Calculated properties

[AM05] Ga₂GeO₆Zn [P6̄m2] (remark: doubtful: it includes the strain energy of another functional's geometry): formation energy per atom = -1.5 eV atom⁻¹